Compound & Space group & Case & Theory & Result \\
\hline
m-HfO₂ & - & C_O–Si_Hf pair, q = +4, 3-coordinate O site, point group C1 & r²SCAN & interatomic distance d_C–O from the defect C, averaged over 2 adjacent O atoms 1.279 angstrom; interatomic distance d_Si–O from the defect Si, averaged over 2 adjacent O atoms 1.726 angstrom; net spin magnetic moment 0 Bohr magnetons \\
α-Al₂O₃ & R3̄c, #167 & C_O, charge state +3, C1 symmetry & r²SCAN & interatomic distance d_C–O from the defect C, averaged over 2 adjacent O atoms 1.436 angstrom; net spin magnetic moment 1 Bohr magnetons \\